Simulation summary

K17Mg9CdOF35 in I4mm
functional: r2SCAN+rVV10
shear modulus: 29 GPa
Young's modulus: 75 GPa